## triclinic W3SeF16 (P1, no. 1)
r2SCAN meta-GGA results
magnetic moment per atom: 0.0 μ_B/atom

## trigonal MnCrHfO7 (manganese chromium hafnium oxide) (P-31c, no. 163)
r2SCAN+U+rVV10 results
remark: the magnetic order is undecided
magnetic moment per atom: 0.3 μ_B/atom

## tetragonal Ba2HfNb4O9 (barium hafnium niobium oxide) (P4/mmm, no. 123)
r2SCAN meta-GGA results
magnetic moment per atom: 0.0 μ_B/atom

## cubic Sc3Ti4WRu4Os4 (Fm-3m, no. 225)
r2SCAN meta-GGA results
magnetic moment per atom: 0.0 μ_B/atom